Cd3Be5S4Se4 (#156), at 12 GPa
functional: DFT-HSE06
me*: 0.36 m_0

MnRu2PdCo2 (#99)
functional: HSEsol
remark: not the ground state
average DOS within approximately ±0.2 eV of the Fermi level: 0.444 states/eV per atom
near-EF spin polarization: -17.74 %
maximum local spin moment: 3.893 μ_B

Be2CuInTe4 (#121)
functional: DFT-PBEsol
remark: doubtful
static dielectric constant ε0: 11.8

MnCo2Al (#221)
functional: r²SCAN+rVV10
near-EF spin polarization: 23.26 %
maximum local spin moment: 3.208 μ_B

TaTiCo4Mo2 (#115)
functional: DFT-PBEsol
mean atomic volume: 12.8 A^3/atom

MnCo2Pt8 (C2/m)
functional: MS-PBEl
magnetization M: 0.88 Bohr magnetons per atom

VCuSn2 (#123)
functional: DFT (LDA)
remark: not the ground state; doubtful
average DOS within approximately ±0.2 eV of the Fermi level: 0.890 states/eV per atom
mean carrier speed at the Fermi energy: 3.781 10⁵ m/s

HfZr2S3Te3 (#8), at 6 GPa
functional: r²SCAN+D3(BJ)
lattice constant a: 19.13 Å
unit-cell edge length b: 3.653 Å
length of lattice vector c: 6.067 Å
ρ: 6.594 g/cm3
average nearest-neighbour interatomic distance: 2.608 Å
shortest center-to-vertex distance in the Hf coordination polyhedron: 2.453 Å